Computed values

Y3NiAg2In3 [P-62m] was studied in DFT-r2SCAN, where its formation energy from the elements equals -0.53 eV per atom. Pt$_{3}$Ti$_{5}$O [P6$_{3}$/mcm] was studied in DFT-r2SCAN, where its ρλ product along the least favorable axis equals 23.9 ×10⁻¹⁶ Ω m². Y4Au3Al [Pmm2] was studied in DFT-r2SCAN (remark: metallic, and in good metals electrons carry most of the heat), where its K/μ equals 3.74, its longitudinal speed of sound equals 3.63 km/s, its speed of sound (transverse waves) equals 1.61 km/s, its average speed of sound equals 1.82 km/s, its θ$_{Debye}$ equals 187 K and its minimum lattice thermal conductivity equals 0.46 W/(m K). Ag10Ge3S11 [P-1] was studied in r2SCAN shifted to the HSE06 gap, where its calculated absorption onset relative to the band gap equals 0.58 eV, its photon energy hν at the 10 per micron onset of direct absorption equals 3.10 eV, its direct absorption coefficient at 589 nm equals 0.15 per μm and its theoretical maximum power conversion efficiency of a 0.5 μm thick solar cell from direct absorption equals 12.0 %. GaSb$_{2}$O$_{6}$ [P4$_{2}$/mnm] was studied in DFT-HSE06, where its calculated band gap with SOC equals 0.00 eV. Within r2SCAN with spin–orbit coupling, AgLuSrS$_{3}$ [C2/m] is found to have a valence-band spin splitting of 0.00 meV, a valence-band spin-splitting strength α$_{v}$ of 0.00 eV Å, a spin splitting Δ$_{CB}$ of 0.00 meV and a spin-splitting parameter α of the conduction band of 0.00 eV Å. SnCu$_{2}$Pt$_{5}$ [Pbam] was studied in DFT-r2SCAN, where its hyperbolic spectral bandwidth Δ(ħω) equals 0.00 eV and its average interband contribution to Im(ε) in the 800–2500 nm range equals 59. Within DFT-r2SCAN, GaZr$_{4}$C$_{2}$ [Cmcm] is found to have a CIELAB lightness of 71, a CIELAB red-green coordinate a* of 0.00, a yellowness (b*) of -2 and a C* value in CIELAB color space of 2.